Calculated properties

monoclinic MoSnO₄ (P2/c) (nonmagnetic calculation) was studied in r²SCAN, where its formation energy from the elements equals -1.84 eV atom⁻¹.